First-principles data

RuTaO<sub>4</sub> (space group Cmmm) by DFT (PBEsol) → theoretical density 8.633 g/cm³, mean nearest-neighbor separation 1.997 angstrom, a 6.487 angstrom, lattice parameter b 6.598 angstrom, c-axis lattice parameter 3.110 angstrom, average Ru-site bond length (6 nearest neighbors) 2.008 angstrom
Hf<sub>2</sub>ZrS<sub>6</sub> (space group R-3), +2.25% biaxial strain in the (0001) plane, other dimensions held by DFT (LDA) → theoretical band gap 0.78 eV